Within LDA on r²SCAN+rVV10 geometries, a free-standing HfO2 slab (parent phase: polar orthorhombic Pca21, orientation: (111), cation layers: 5) (polar axis c, with 6 H2O taken up on each face per 45 Å² cell) (remark: the same calculation in r2SCAN+rVV10 missed its lab check; includes the effect of the field from its faces' net charge) is found to have an energy change from the bare film (per H2O taken up, negative if favorable) of -1.380 eV.
Within one-shot HSE06 on r²SCAN+rVV10 orbitals and geometries, a free-standing ZrO2 slab (parent phase: polar orthorhombic Pca21, orientation: (101), cation layers: 8) (polar axis c, with 1 H2O taken up on each face per 37 Å² cell) (remark: the same calculation in r2SCAN+rVV10 missed its lab check; includes the effect of the field from its faces' net charge; it may have no barrier to the lower form; only metastable) is found to have an energy change from the bare film (per H2O taken up, negative if favorable) of -1.828 eV.
Within LDA on r²SCAN+rVV10 geometries, a free-standing Hf0.5Zr0.5O2 slab (parent phase: polar orthorhombic Pca21, orientation: (001), cation layers: 4) (polar axis c, Hf and Zr in alternate planes, with 2 × (O replaced by 2 F) on each face per 26 Å² cell, faces named by its polarization as cut) (remark: not checked against measurements; the film left that phase as it relaxed, and what it became depends on the search; rough, as the bare film leaves this phase) is found to have an energy change from the bare film (per O replaced by 2 F, taking up HF and giving off H2O, negative if favorable) of -2.733 eV.